We ran HSE on MnCuZn6 (P4/mmm) (+2% biaxial strain in the (001) plane, other dimensions held) and found that its softest optical mode frequency at q = 0 (negative if unstable) is 56.03 cm^-1.

We ran HSE on Sn3Si2Ge (Imm2, orthorhombic) (biaxial ε_∥ = -1%, (001) plane) and found that its softest optical mode frequency at q = 0 (negative if unstable) is 64.66 cm^-1.

We ran GGA-PBEsol on CuLaCa2 (P4mm, tetragonal) and found that its softest optical mode frequency at q = 0 (negative if unstable) is 76.99 cm^-1, its ρ_ab (phonon-limited, 300 K) is 109.4 μΩ cm, its phonon resistivity ρ_ph parallel to c at room temperature is 130.0 μΩ cm, its e-ph coupling constant is 0.733 and its mean free path of electrons at room temperature is 1.624 nm.

When PdAu5 (Cmmm) is calculated with GGA-PBEsol, the softest optical mode frequency at q = 0 (negative if unstable) is 75.02 cm^-1.

We ran r²SCAN on cubic perovskite potassium tantalate (strained +3.6% in shear between [110] and [001]) and found that its softest optical mode frequency at q = 0 (negative if unstable) is -60.81 cm^-1.

We ran PET-OMAD-S (machine-learned potential) on SnCdPbS3 (P3m1, trigonal) and found that its softest optical mode frequency at q = 0 (negative if unstable) is 53.08 cm^-1.

We ran HISS on strontium thioaluminate (SrAl2S4) (I422, tetragonal) and found that its softest optical mode frequency at q = 0 (negative if unstable) is 63.63 cm^-1.

We ran GGA-PBEsol on MgRu2V (Fm-3m, cubic) (P = 10 GPa) and found that its softest optical mode frequency at q = 0 (negative if unstable) is 179.7 cm^-1.

When Au4MnTi (C2/m, monoclinic) is calculated with r²SCAN, the softest optical mode frequency at q = 0 (negative if unstable) is 63.32 cm^-1.

We ran r²SCAN on ilmenite-type calcium stannate (biaxial ε_∥ = +2%, (0001) plane) and found that its softest optical mode frequency at q = 0 (negative if unstable) is 155.4 cm^-1, its average electronic part of the relative permittivity is 3.648, its polarization-averaged long-wavelength refractive index is 1.910 and its double refraction (n_e − n_o) is -0.111.

We ran SevenNet-l3i5 (machine-learned potential) on CaAuP (P63/mmc) and found that its softest optical mode frequency at q = 0 (negative if unstable) is 48.19 cm^-1.

When GaCd2NaO4 (I-42m, tetragonal) is calculated with r²SCAN, the softest optical mode frequency at q = 0 (negative if unstable) is 95.21 cm^-1.

When Zn4BeSeTe4 (R3m, rhombohedral) is calculated with GGA-PBEsol, the softest optical mode frequency at q = 0 (negative if unstable) is 31.70 cm^-1.

We ran GGA-PBEsol on HgP2 (Pna21, orthorhombic) (+1.5% uniaxial strain parallel to [001]) and found that its softest optical mode frequency at q = 0 (negative if unstable) is 41.72 cm^-1, its average electronic part of the relative permittivity is 13.23 and its polarization-averaged long-wavelength refractive index is 3.637.

When HfCu2Rb2S4 (C222, orthorhombic) is calculated with r²SCAN, the softest optical mode frequency at q = 0 (negative if unstable) is 52.36 cm^-1.

When LaCaSi2 (Amm2, orthorhombic) is calculated with HSE12, the softest optical mode frequency at q = 0 (negative if unstable) is 149.1 cm^-1.

When PdSiGe (Pmn21) is calculated with HSE, the softest optical mode frequency at q = 0 (negative if unstable) is 55.24 cm^-1.

We ran HSE on NiPtSi (P4/nmm, tetragonal) and found that its softest optical mode frequency at q = 0 (negative if unstable) is 106.3 cm^-1.

When CdGe2O5 (C2/c) is calculated with HSE, the softest optical mode frequency at q = 0 (negative if unstable) is 20.81 cm^-1.

When Mg2NbPd3 (P4/mmm) (+2% biaxial strain in the (100) plane, other dimensions held) is calculated with MACE-MPA-0 (machine-learned potential), the softest optical mode frequency at q = 0 (negative if unstable) is 66.25 cm^-1.

When CuScSe2 (P-421m, tetragonal) is calculated with GGA-PBEsol, the softest optical mode frequency at q = 0 (negative if unstable) is 75.81 cm^-1.

We ran HSE on IrCoGe2 (Pmn21, orthorhombic) (ε = +2% along [010], all other strain components zero) (remark: doubtful: it relaxed to a cell whose proportions differ from the given one's by over 8%) and found that its softest optical mode frequency at q = 0 (negative if unstable) is 84.90 cm^-1.

We ran GGA-PBEsol on double perovskite ScBa2SbO6 and found that its softest optical mode frequency at q = 0 (negative if unstable) is 102.1 cm^-1, its direction-averaged lattice contribution to the thermal conductivity at room temperature is 7.036 W m⁻¹ K⁻¹ and its orientation-averaged phonon thermal conductivity at room temperature for isotopically pure material is 7.067 W m⁻¹ K⁻¹.

We ran GGA-PBEsol on ordered Ge0.3Si0.7 (R3m, rhombohedral) (biaxial ε_∥ = -0.75%, (0001) plane) and found that its softest optical mode frequency at q = 0 (negative if unstable) is 60.25 cm^-1.

When ordered Hf1.5Ti0.5Rh (P4mm, tetragonal) (biaxial ε_∥ = -0.75%, (001) plane) is calculated with r²SCAN, the softest optical mode frequency at q = 0 (negative if unstable) is 64.94 cm^-1.

When EuIrGe2 (R-3m) is calculated with r²SCAN (remark: doubtful: differences from other cells or methods may come from unequal k-meshes, smearings or other settings), the softest optical mode frequency at q = 0 (negative if unstable) is 77.38 cm^-1.

When KAcSe2 (R-3m, rhombohedral) (biaxial ε_∥ = -3%, (0001) plane) is calculated with GGA-PBEsol, the softest optical mode frequency at q = 0 (negative if unstable) is 87.87 cm^-1, the average electronic part of the relative permittivity is 5.197, the polarization-averaged long-wavelength refractive index is 2.280 and the double refraction (n_e − n_o) is -0.280.

When CuRhMg4 (I422, tetragonal) (strained +6.75% in shear between [110] and [001]) is calculated with GGA-PBEsol, the softest optical mode frequency at q = 0 (negative if unstable) is 104.1 cm^-1.

When AuRb2H5 (I4mm, tetragonal) (biaxial ε_∥ = +2.4%, (001) plane) is calculated with HISS+SOC, the softest optical mode frequency at q = 0 (negative if unstable) is 60.20 cm^-1.

When BeCd2Zn2Se5 (Imm2) is calculated with GGA-PBEsol, the softest optical mode frequency at q = 0 (negative if unstable) is 36.83 cm^-1.

When LaAu2Ge2 (I4/mmm) is calculated with r²SCAN, the softest optical mode frequency at q = 0 (negative if unstable) is 15.46 cm^-1.

When ordered Sn0.25Ge0.125Si0.625 (P3m1, trigonal) (+1.6% biaxial (0001) strain at constant perpendicular cell length) is calculated with r²SCAN, the softest optical mode frequency at q = 0 (negative if unstable) is 50.66 cm^-1.